First-principles data

Q: What does LAK on r2SCAN geometries give for an O atom (bonded to 1 In and 3 Zn; to 1 In and 2 Zn without the defect; 3.33 Å from the defect) at an O vacancy holding two H (charge +2; as one H on metal and a hydroxyl; the missing O was bonded to 2 In and 2 Zn; nearest metals Zn at 1.9 Å, Zn at 2.0 Å, In at 2.3 Å, In at 2.7 Å and Ga at 3.5 Å) in low-density amorphous InGaZnO4 (5.24 g/cm³) (remark: such values missed their lab check; a learned potential made the glass)?
A: The ¹⁷O QCC (C_Q) is 1.97 MHz.

Task: estimate the rev-vdW-DF2//r2SCAN+rVV10 result for the reaction OH* + iPrOH → OiPr* + H2O (iPrOH = isopropanol) on methylated amorphous SiO2 (a model of SiOCH), with 2.8 Si-CH3 and 1.4 OH per nm² (1.45 nm² cell) (remark: not checked against measurements; one patch of a glass that a learned potential made; the slab may have a lower form).
Answer: adsorbed-product state energy with respect to the isolated reactants -0.51 eV, reaction energy to the fully separated products, referenced to the separated reactants -0.27 eV and energy required to desorb the gaseous product 0.24 eV

Task: estimate the DD-RSH-CAM result for P_i in tetragonal perovskite BaO3Ti (remark: the perfect host is probably unstable at 0 K).
Answer: minimum P–O interatomic distance in charge state +5 1.51 Å, minimum P–O interatomic distance in charge state +3 1.53 Å and minimum P–O interatomic distance in charge state -1 1.60 Å

Q: What does r2SCAN+rVV10 give for P6_3mc AlN (ε_biax = +1%, (0001) film, single ferroelectric domain) (remark: not checked against measurements)?
A: The effective thin-film piezoelectric coefficient d33,f (substrate-clamped, along the surface normal) is 4.78 pm/V.

Task: estimate the PBE0-D3(BJ)//ωB97X-D3(BJ) result for the gas-phase dissociative ionization e⁻ + Mo(NtBu)(NMe2)2 → Mo(NMe2)2 + NtBu⁺ (rearranged) + 2 e⁻ (remark: not checked against measurements; a ground state's spin is unsure).
Answer: thermochemical threshold at 0 K 10.26 eV

Task: estimate the r2SCAN+rVV10 result for Zr-substituted Pca2₁ HfO2, 50% of cation sites (unstressed, one Hf16Zr16O64 SQS, +P to −P along the lowest unconstrained path located, 32 f.u. switched).
Answer: V/N_cation at the transition state 33.21 Å3 and calculated energy gap (at the transition state) 4.55 eV

Task: estimate the r2SCAN + spin-orbit coupling result for calcium thallium nitride (Ca7Tl3N2) (Cmmm, no. 65) (r2SCAN-optimized geometry with lattice parameters c < a < b).
Answer: G/A (ballistic) across (111) 0.336 ×10¹⁵ S/m²

Task: estimate the DFT (r2SCAN) result for a Zn atom (bonded to 4 O; 3.83 Å from the defect) at an O vacancy holding one H (charge +1; as H on metal; the missing O was bonded to 3 In and 1 Zn; nearest metals Zn at 1.8 Å, In at 2.1 Å, In at 2.5 Å, In at 2.6 Å and Zn at 3.6 Å) in amorphous InGaZnO_x (In/Ga/Zn molar ratio 3/1/2) (remark: not checked against measurements; a learned potential made the glass; without the cell's charged background, about 0.2 eV higher per unit of positive charge; with the core hole its sign may differ).
Answer: Zn 1s binding energy shift without final-state effects, relative to the Zn average in the defect-free film 0.28 eV and Zn 1s binding energy shift in the initial-state approximation, relative to the same atom without the defect 0.07 eV

Task: estimate the HISS result for As_O in monoclinic HfO2 (at the O site with 3 Hf neighbors (average distance 2.08 Å), spin moment 0 μB in the +1 charge state and 1 μB in the 0 charge state) (remark: it has rearranged away from the named sites; a lower electronic state was found; one charge is never the lowest (negative U); such values missed their lab check).
Answer: structural relaxation energy of the q = +1 state from the atomic positions of the q = 0 state 1.88 eV, Huang–Rhys S of the final charge state +1 after a vertical transition at the geometry of charge state 0 52, effective phonon frequency ħΩ for charge state +1 in the +1/0 configuration coordinate diagram 33 meV, structural relaxation energy of the q = 0 state from the atomic positions of the q = +1 state 1.92 eV, Huang–Rhys S of the final charge state 0 after a vertical transition at the geometry of charge state +1 79 and effective phonon frequency ħΩ for charge state 0 in the +1/0 configuration coordinate diagram 22 meV

Task: estimate the r2SCAN ΔSCF on r2SCAN+rVV10 geometries result for a Sb atom (bonded to 3 Cl, and to Cu of the surface) of intact adsorbed SbCl3 on adsorbate-free Cu (111) facet (1.14 nm⁻² coverage) (remark: its lab check passed, but had no case like this; its calibration, in a metal, may not carry over; at best metastable, as a reacted form is lower).
Answer: Sb 3d5/2 core-level binding energy (CLBE, Fermi-level reference, aligned to one measured peak) 529.61 eV

Q: What does CCSD(T)//ωB97X-D3(BJ) give for the gas-phase dissociative ionization e⁻ + Ga(O)Me → GaO⁺ + CH3 + 2 e⁻ (remark: not checked against measurements)?
A: The thermochemical threshold at 0 K is 13.01 eV.

Task: estimate the optB88-vdW on rev-vdW-DF2 geometries result for an ordered monolayer of the sulfonic acid C6H6O3S (R-SO3H → RSO3* + H*, R = phenyl, H* on a surface anion) on bare anatase TiO2(101) (2.58 molecules per nm², 1 per cell) (remark: this kind of calculation missed its lab check; such changes were mostly too negative).
Answer: Φ_coated − Φ_uncoated (step in E_vac at zero band bending) -1.50 eV

Task: estimate the rev-vdW-DF2 result for Mo(HBr)(NH2)Br bound to the (001) face of β-Mo2N terminated by both molybdenum and nitrogen (remark: this method missed its lab check; some starts fell apart, so it may be short-lived).
Answer: ΔE_form (ref. Mo(s), HBr(g), NH3(g), H2(g)) -2.70 eV

Task: estimate the r2SCAN-D4/SMD//B3LYP-D4 result for the aqueous cleavage of the Si-O bond of Si(CH(CH3)2)(OH)2-OSiH3 (a cluster model of a low-k film or a silane's monolayer) by HF with H3O⁺ (3 further explicit waters, etchant at 1 mol/L, its parts already together, associative path) (remark: this method missed its lab check; in ωB97M-V/SMD it lies below a neighboring minimum, so is no barrier from that side).
Answer: Gibbs free energy change at 25 °C on going from the separated reactants to transition state 4 (breaking of the Si-O bond) 46.3 kJ mol⁻¹

Q: What does ωB97M-V/SMD//B3LYP-D4 give for the second transition state in the aqueous cleavage of the W-O bond of WO2(OH)-OWO2OH (a cluster model of WO3) by NH2OH (by its O) (3 further explicit waters, etchant at 1 mol/L, a path on which the metal first binds the new group; at this point: H transfer)?
A: The Wiberg bond order between the central W and the leaving O is 0.62, the IAO partial charge of the central W is 2.08 e and the IAO partial charge of the leaving oxygen atom is -0.90 e.

Q: What does PBE0-D3(BJ) give for the gas-phase reaction In(OEt)3 + NH3 → In(NH2)(OEt)2 + EtOH (remark: not checked against measurements)?
A: The molar enthalpy of reaction, Δ_rH_m, at 298 K is 14.8 kJ mol⁻¹ and the entropy change of the reaction at 298 K and 1 bar is 23 J/(mol K).

Task: estimate the HSE06 (partly with r2SCAN force constants) + T-matrix and Boltzmann transport result for Zr_Si in zinc blende GeSi (F-43m, no. 216) (ordered structure, neutral charge state, off-center Zr, defect concentration 1×10²⁰ cm⁻³) (remark: the same calculation in r2SCAN missed its lab check; from a small supercell, whose images affect the defect strongly; the real, disordered material conducts heat much less well).
Answer: drop in κ_lat at T = 300 K 73 % and excess thermal resistivity at 300 K 20 m K/kW

Q: What does DFT (r2SCAN) give for molybdenum in place of an tantalum atom in amorphous Ir45Ta55 (arithmetic mean over sites) (remark: not checked against measurements; a learned potential made the glass; only 2 sites gave a value; sites were chosen for an easy hop of the host's atom)?
A: The impurity–vacancy binding energy with a neighboring V_Ta (positive values mean attraction) is -0.49 eV and the barrier to jump into a neighbouring Ta vacancy is 0.93 eV.

Q: What does HSE06-D3(BJ)//r2SCAN+rVV10 give for the etch step *AlF2 + *O + HF(g) + H2O(g) → *AlF2-F + *O-H + H2O(g) (HF splitting its H-F bond over AlF2 and O, with H2O as the proton's relay) on amorphous Al2O3 with 7.2 F per nm² (at a site with one Al that starts bonded to F at 1.65, F at 1.72, O at 1.79 and O at 1.82 Å, 1.11 nm² cell) (remark: one patch of a glass that a learned potential made; one site of one small amorphous model; other bonds change too; the surface is metastable, as it has a lower form)?
A: The calculated electronic gap of the thin product slab (surface states included, no gas-phase products present) is 5.63 eV, the E_HOMO − E_vac of the slab (after the step, any gaseous product desorbed) is -9.41 eV and the lowest unoccupied energy level of the slab relative to vacuum after the reaction step and removal of any gaseous product is -3.78 eV.

Task: estimate the HSE06 ΔSCF on r2SCAN+rVV10 geometries result for a C atom (in C3H8N; bonded to 2 H, N and C) of the adsorbed product of the step Hf(NEtMe)4 → Hf(NEtMe)3* + NEtMe* on bare β-Si3N4(0001) (coverage 0.67 per nm²) (remark: not checked against measurements; the surface is metastable, as it has a lower form; the product may have lower forms).
Answer: C 1s XPS peak shift in binding energy, referenced to C with bonds to 2 H, N and C in Hf(NEtMe)4 vapour 0.00 eV

Task: estimate the r2SCAN + spin-orbit coupling result for Zr5Pb3Sn (P63/mcm) (r2SCAN structure).
Answer: ρ₀λ product along a (constant mean free path approximation) 34.3 ×10⁻¹⁶ Ω m², (ρ₀λ)_c, constant mean free path 16.5 ×10⁻¹⁶ Ω m² and ρ_0λ from the directionally averaged conductivity in the constant-mean-free-path approximation 25.2 ×10⁻¹⁶ Ω m²

Task: estimate the rev-vdW-DF2 result for the CH2C(O)CHC(CH)O* + O* → CH2C(O)CHC(C)O* + OH* step on the (211) surface of Rh (remark: not checked against measurements).
Answer: energy change of the surface reaction, each species adsorbed on its own -0.36 eV

Q: What does DFT-PBEsol give for (Ga, H) co-doped anatase TiO2 (2 Ga_Ti + 2 H_i in 8 f.u.) (most stable of the configurations tested, unstressed, P21 space group) (remark: not checked against measurements)?
A: The softest optical mode frequency at Γ (26 atoms per cell, LO-TO splitting not included) is 74 cm^-1 and the highest optic-mode wavenumber at the Brillouin-zone centre (cell of 26 atoms, LO–TO splitting omitted) is 2704 cm^-1.

Task: estimate the r2SCAN-D4//ωB97X-D3(BJ) result for dissociative ionization of gaseous IrOI2 into IrI2 + O⁺ + 2 e⁻ by electron impact (remark: not checked against measurements).
Answer: thermochemical threshold at 0 K 18.45 eV

Q: What does RPBE//r2SCAN+rVV10 give for the removal of one surface atom as Ru(g) on F-covered Ru(0001) at a coverage of 1.3 F atoms/nm², starting from the clean surface (periodic surface cell, 0.76 nm² in area) (remark: not checked against measurements; an upper bound)?
A: The energy of removal at the most favourable site found, using surface ligands where any are needed is 7.11 eV.

Task: estimate the rev-vdW-DF2 result for Cl3MoO (P2_1/c, no. 14) (remark: not checked against measurements; has imaginary modes; open d shells are described poorly without a U).
Answer: formation energy from the elements (from solid Mo and O₂ gas and Cl₂ gas) -1.30 eV atom⁻¹

Q: What does rev-vdW-DF2 give for the O adatom on the mixed Al/Ir-terminated IrAl(110) surface (oxygen overlayer of 5.9 atoms/nm² (3 per cell), most loosely bound atom at its most stable binding site, others left adsorbed)?
A: The frozen-host frequency of the lowest-lying of the three vibrational modes of the oxygen atom is 281 cm^-1, the median of the three oxygen vibration frequencies in the rigid-lattice approximation is 446 cm^-1 and the highest of three vibrational eigenfrequencies with only the O atom free to move is 538 cm^-1.

Q: What does HSE06 on r2SCAN geometries give for an O atom (bonded to 2 In and 2 Zn; 2.39 Å from the defect) at an O vacancy holding one H (charge -1; as H on metal; the missing O was bonded to 1 In and 3 Zn; nearest metals Ga at 1.5 Å, In at 1.8 Å, Zn at 2.5 Å, Zn at 2.6 Å and Zn at 3.3 Å) in amorphous In-Ga-Zn oxide (In:Ga:Zn = 1:1:4) (remark: such values missed their lab check; a learned potential made the glass; metals trap two of the electrons, and in HSE06 such forms are almost never as stable as charge +1)?
A: The ¹⁷O QCC (C_Q) is -3.90 MHz.

Q: What does r2SCAN+rVV10 give for free-standing monolayer GaTe (remark: such values missed their lab check)?
A: The vacuum-referenced valence band maximum is -5.54 eV.

Q: What does r2SCAN-D4//ωB97X-D3(BJ) give for the reaction GaH(OH)2(g) → GaH(OH)(g) + OH(g) (remark: not checked against measurements)?
A: The BDE at 0 K is 4.31 eV.

Q: What does ωB97M-V//ωB97X-D3(BJ) give for the gas-phase dissociation Ga(hfac) → Ga + hfac (hfac: hexafluoroacetylacetonato) (remark: not checked against measurements)?
A: The BDE at 0 K is 4.58 eV.

Q: What does r2SCAN ΔSCF give for an In atom (neighbours O at 2.11, 2.14, 2.18, 2.22, 2.23 and 2.30 Å; nearest metal Zn at 3.13 Å; 2.89 Å from the defect) at interstitial H (charge +1; as a hydroxyl; nearest metals Ga at 2.3 Å, Zn at 2.5 Å, In at 2.6 Å, In at 2.9 Å and Ga at 2.9 Å) in amorphous InGaZnO_x (In/Ga/Zn molar ratio 1/3/6) (remark: not checked against measurements; a learned potential made the glass; without the cell's charged background, about 0.2 eV higher per unit of positive charge)?
A: The In 3d core-level binding energy shift relative to the In average in the defect-free film is 0.15 eV.